Simulation summary

DFT (r2SCAN) predicts that SrMgCu (space group Pnma) has a volumetric mass density of 3.79 g/cm3, a ΔE vs. competing phases of 58 meV/atom, a cohesion energy of 2.51 eV per atom and an electronic DOS g(E$_F$) of 0.62 per eV per atom.
DFT (r2SCAN) predicts that MnPdAl (space group P63/mmc) has a volumetric mass density of 7.04 g/cm3, a ΔE vs. competing phases of 8 meV/atom, a cohesion energy of 4.25 eV per atom and an electronic DOS g(E$_F$) of 0.33 per eV per atom.
r²SCAN+U predicts that double perovskite RuNiY$_2$O$_6$ has a volumetric mass density of 6.37 g/cm3 and a ΔE vs. competing phases of 12 meV/atom.
DFT (r2SCAN) gives trigonal Co$_3$La$_2$O$_9$ (space group P-3m1) a volumetric mass density of 6.23 g/cm3, a cohesion energy of 5.34 eV per atom and an electronic DOS g(E$_F$) of 0.39 per eV per atom.
DFT (r2SCAN) gives CuCo2O4 (space group P2/m) a volumetric mass density of 5.34 g/cm3, a ΔE vs. competing phases of 117 meV/atom, a cohesion energy of 4.60 eV per atom and an electronic DOS g(E$_F$) of 0.20 per eV per atom.
DFT (r2SCAN) gives monoclinic Li$_5$BC$_2$ (space group C2/m) a volumetric mass density of 1.30 g/cm3 and a cohesion energy of 3.75 eV per atom.
DFT (r2SCAN) predicts that monoclinic AlGaCs$_2$H$_6$ (space group C2/m) has a volumetric mass density of 3.00 g/cm3, a ΔE vs. competing phases of 25 meV/atom and a cohesion energy of 2.47 eV per atom.
DFT (r2SCAN) gives RbInSn2Se6 (space group P1) a volumetric mass density of 4.63 g/cm3, a ΔE vs. competing phases of 0 meV/atom and a cohesion energy of 3.20 eV per atom. As measured, RbInSn2Se6 (trigonal) has a density of 4.832 g/cm³ (single crystal, calculated from X-ray cell).
DFT (r2SCAN) gives orthorhombic lithium nitridoferrate(III) (space group Ibam) a volumetric mass density of 3.16 g/cm3, a ΔE vs. competing phases of -75 meV/atom and a cohesion energy of 3.73 eV per atom.
DFT (r2SCAN) predicts that 3R-copper(I) ferrite has a volumetric mass density of 5.55 g/cm3, a ΔE vs. competing phases of 30 meV/atom and a cohesion energy of 4.78 eV per atom. In experiments on it, the density is 5.52 g/cm³ (delafossite, synthetic).
r²SCAN+rVV10 gives orthorhombic sodium aurate (space group Cmcm) a volumetric mass density of 7.38 g/cm3, a ΔE vs. competing phases of 63 meV/atom and a cohesion energy of 3.52 eV per atom.
r²SCAN+U predicts that monoclinic VCdF$_4$ (space group P2$_1$/c) has a volumetric mass density of 5.29 g/cm3 and a ΔE vs. competing phases of 26 meV/atom.